Simulation summary

With optB88-vdW//r2SCAN+rVV10, we obtain for the reaction [C4H9S]* + Hf(NMe2)4 → NMe2* + [C4H9S]Hf(NMe2)3 (Hf(NMe2)4 = tetrakis(dimethylamido)hafnium) at a full inhibitor layer of butanethiol (bound by BuSH + OH* → C4H9S* + H2O; 5.2 per nm²) on a-InGaZnO4 with an OH site density of 6.9 sites/nm² (lateral cell area: 1.16 nm²) (remark: not checked against measurements; a higher saddle may lie on the way; from a constrained structure, not a true saddle; one patch of a glass that a learned potential made; the slab has a lower form) a transition-state energy relative to the separated reactants of 1.30 eV and an energy barrier with respect to the adsorbed state of 2.33 eV.